Computed values

Formula & Symmetry & Case & Functional & Remark & Result \\
\hline
intermetallic VAgZn$_6$ & P4/mmm & - & r²SCAN & - & V/N 14.3 Å^3/atom \\
NpCo2 & Fd-3m & - & GGA-PBEsol & - & DOS within ~0.2 eV of E$_F$ 2.344 states/eV per atom \\
Tl$_2$PdF$_3$Br & Amm2 & [001]–[100] shear strain: +2.25% & vdW-DF-cx & - & computed E$_g$ 1.02 eV \\
barium niobium oxide (BaNb$_2$O$_6$) & Pmma & +0.8% (010) biaxial strain & r²SCAN & doubtful & hole effective mass (harmonic mean over directions) 2.168 m₀ \\
intermetallic WTaCo$_3$Ir & R3m & - & HSE & without LO-TO splitting & ω$_{max}$(Γ) 409 1/cm \\
C$_4$H$_7$BrINTe$_2$ & Cc & uniaxial ε_[001] = +2%, ε$_⊥$ = 0 & GGA-PBEsol & doubtful & electron effective mass m* 2.03 m₀ \\
iron silicide (Fe$_3$Si$_2$) & R$\bar{3}$m & -1.5% (0001) biaxial strain & OFR2 & - & V/N 12.0 Å^3/atom \\
ZnScAlTe4 & I-4 & - & PET-OMAD-S (machine-learned potential) & - & formation energy -0.54 eV/atom \\
AgNi$_2$AsO$_6$ & R3 & non-spin-polarized & r²SCAN & - & DOS within ~0.2 eV of E$_F$ 0.827 states/eV per atom; ΔE relative to the ferromagnetic (FM) start 555.8 meV per Ni atom \\
intermetallic La$_4$Ag$_3$Au & P4/mmm & at 1 GPa & HSE & - & DOS within ~0.2 eV of E$_F$ 0.596 states/eV per atom \\
intermetallic RuCuAl$_3$ & I4mm & - & r²SCAN & - & theoretical density 6.033 g cm⁻³; mean nearest-neighbor separation 2.555 Å; unit-cell parameter a 3.122 Å; c 13.87 Å; mean distance d$_{avg}$ of the 14 nearest atoms from the Ru site 2.773 Å \\
lithium niobium telluride (LiNbTe$_2$) & P6$_3$/mmc & - & GGA-PBEsol & - & electron effective mass m* 0.45 m₀ \\
KH$_2$PO$_3$Se & Cm & [100]–[010] shear strain: +2.4% & GGA-PBEsol & - & electron effective mass m* 0.43 m₀ \\
mercury zinc sulfide (HgZn$_6$S$_7$) & R3m & - & PET-MAD-S 1.6 (machine-learned potential) & - & second-order elastic constant C$_{44}$ 25.32 GPa; Poisson's ratio (Voigt–Reuss–Hill average) 0.320; longitudinal sound speed in the polycrystalline material 4.822 km/s; polycrystalline transverse sound velocity 2.482 km/s; Debye temperature from elastic wave velocities 302.8 K \\
ReNi5Al & P4/mmm & - & PBEsol+DMFT & - & max. long-lived d moment (PM state) 0.094 Bohr magnetons; largest unscreened (instantaneous) d-shell local moment 1.057 Bohr magnetons; quasiparticle mass renormalisation 1.235 \\
barium titanium tin oxide (Ba$_2$Ti$_2$SnO$_8$) & C2/m & - & vdW-DF3-opt1 & doubtful & electron effective mass m* 2.59 m₀ \\
hafnium rhodium indium silicide (HfRh$_4$In$_2$Si) & P4/mmm & -2% (001) biaxial strain & GGA-PBEsol & - & DOS within ~0.2 eV of E$_F$ 0.425 states/eV per atom; direction-averaged in-plane stress σ$_{ip}$ (positive for tension) -4.191 GPa \\
iridium rhodium aluminum germanide (Ir$_2$Rh$_4$Al$_3$Ge$_3$) & Pmmm & - & PET-OMat-S (machine-learned potential) & - & formation energy -0.60 eV/atom \\
FeIr2Zn & P4/mmm & +2% biaxial strain in the (001) plane & TPSS & - & net magnetization 0.00 μ_B/atom \\
BiAt$_3$ & R$\bar{3}$ & - & rev-vdW-DF2 & - & G$_H$ 6.60 GPa; Hill-averaged Young's modulus 16.74 GPa; second-order elastic constant C$_{11}$ 23.59 GPa; second-order elastic constant C$_{12}$ 7.52 GPa; second-order elastic constant C$_{13}$ 6.96 GPa \\
lanthanum iridium oxide (La$_6$IrO$_{12}$) & R$\bar{3}$ & - & revPBE0 & doubtful: the run may have ended in a false, metastable or unconverged electronic or spin state & onset of the high-absorption region (α ≥ 10/μm) 2.843 eV; power reflection coefficient at 589 nm 16.17 %; real refractive index (589 nm) 2.345; extinction coefficient κ (λ = 589 nm) 0.000; real refractive index (193 nm) 2.637; extinction coefficient κ (λ = 193 nm) 0.543 \\
C$_6$H$_2$Br$_2$N$_2$O & P2$_1$2$_1$2$_1$ & - & DD-r2SCANH & - & computed E$_g$ 3.98 eV \\
intermetallic Pd$_2$CuIn & Fm$\bar{3}$m & - & GGA-PBEsol & - & DOS within ~0.2 eV of E$_F$ 0.405 states/eV per atom; ⟨v$_F$⟩ 8.026 10⁵ m/s \\
Cd$_3$STe$_2$ & Imm2 & - & HSE & - & computed smallest direct gap 1.373 eV \\